DFT results

r²SCAN+D3(BJ) run on (110) rock-salt ScSe surface (Fm-3m), 21.0 Å film finished: surface energy γ = 1.13 J m⁻²
r2SCAN run on Ni₉PtCo₂Fe₄ (Pmmm) finished: mean density of states in a window of roughly ±0.4 eV centred on E_F = 0.509 states/eV per atom, spin polarisation near the Fermi level = -43.29 %, largest local magnetic moment (spin contribution) = 3.229 μ_B
r2SCAN run on In2AlN2As (Imm2), (100) surface, 9.2 Å film finished: surface energy γ = 0.99 J m⁻²
r2SCAN run on zinc-blende HgSe (F-43m), substitutional tin on the selenium site (SnSe), 25% Sn finished: unit-cell edge length a = 6.289 Å, average of the 4 shortest interatomic distances from the doping site = 2.746 Å, per-atom volume change ΔV/V_0 = 5.203 %